First-principles data

cubic Ba<sub>2</sub>MgH<sub>6</sub> (Fm-3m, cubic) / AFQMC / cohesive energy E<sub>c</sub>: 2.707 eV per atom
trigonal BaInSnH (P3m1, trigonal) / AFQMC / cohesive energy E<sub>c</sub>: 3.120 eV per atom